## zinc-blende SiC, O-on-C substitution (OC), in its lowest form at each charge
HSE06 results
remark: a charge isn't stable at this strain; not checked against measurements
hydrostatic strain-induced shift in formation energy for charge state q = 0 at ΔV/V = -1.5%: 8 meV
hydrostatic strain-induced shift in formation energy for charge state q = 0 at ΔV/V = +1.5%: -12 meV
formation energy shift for q = 0 under -2% in-plane biaxial strain on (001), energetically preferred orientation: -46 meV
formation energy shift for q = 0 under +2% in-plane biaxial strain on (001), energetically preferred orientation: -77 meV
change in defect formation energy at -1% strain under uniaxial stress along [110] for charge state 0, most favorable orientation: -39 meV
change in defect formation energy at +1% strain under uniaxial stress along [110] for charge state 0, most favorable orientation: -54 meV

## Si, Sc at an interstitial site (Sc_i), in its lowest form at each charge
HSE06 results
remark: the spin is unsure
hydrostatic strain-induced shift in formation energy for charge state q = 0 at ΔV/V = -1.5%: 101 meV
hydrostatic strain-induced shift in formation energy for charge state q = 0 at ΔV/V = +1.5%: -97 meV
formation energy shift for q = 0 under -2% in-plane biaxial strain on (001), energetically preferred orientation: 172 meV
change in defect formation energy at -1% strain under uniaxial stress along [110] for charge state 0, most favorable orientation: 33 meV
change in defect formation energy at +1% strain under uniaxial stress along [110] for charge state 0, most favorable orientation: -45 meV